{"formula": "HfZrCu(100) surface", "sg": "I4mm, no. 107", "case": "7.9-Å-thick slab", "xc": "DFT (PBE)", "work function Φ [eV]": 3.11}